Computed values

NiVO4 (Imma) was studied in PBEsol+DMFT, where its long-time d-shell moment in the paramagnet (maximum over sites) equals 0.925 μB and its maximum instantaneous local moment of a d shell equals 1.430 μB.

Within PBEsol+DMFT, TaCo4Ag (#216) is found to have a long-time d-shell moment in the paramagnet (maximum over sites) of 0.418 μB and a maximum instantaneous local moment of a d shell of 1.489 μB.

Within PBEsol+DMFT, Sc2Mn2CSi2 (#139) is found to have a long-time d-shell moment in the paramagnet (maximum over sites) of 0.580 μB and a maximum instantaneous local moment of a d shell of 1.972 μB.

A sheet of WMoS4 (Cm) (1 layer) was studied in PBEsol+DMFT, where its long-time d-shell moment in the paramagnet (maximum over sites) equals 0.000 μB and its maximum instantaneous local moment of a d shell equals 1.720 μB.